First-principles data

* Zr4Al3 (P6/mmm), randomly placed Zr vacancies, 6.2 per 100 lattice sites, or 11% of the Zr sites, begun with parallel moments: DFT-PBEsol (remark: many defects may have changed form on relaxing; relaxed without spin) mean size of an atom's magnetic moment 0.00 μB, largest size of an atom's magnetic moment 0.02 μB
* amorphous Ni60Al15O25, melt-quenched, begun with parallel moments: r2SCAN on PBEsol geometries (remark: its elements have begun to separate, so it may depend on the cell's size; this functional tends to overestimate metals' moments; a learned potential made the glass) mean size of an atom's magnetic moment 0.45 μB, largest size of an atom's magnetic moment 1.08 μB
* TiSi (Pnma), randomly placed Si vacancies, 6.2 per 100 lattice sites, or 12% of the Si sites, begun with parallel moments: DFT-PBEsol (remark: relaxed without spin) mean size of an atom's magnetic moment 0.00 μB, largest size of an atom's magnetic moment 0.11 μB
* cobalt silicide (CoSi2) (Fm-3m), chemical (antisite) disorder, long-range order parameter S = 0.89 (S = 1 fully ordered, S = 0 fully random), ferromagnetic starting moments: DFT-PBEsol mean size of an atom's magnetic moment 0.02 μB, largest size of an atom's magnetic moment 1.02 μB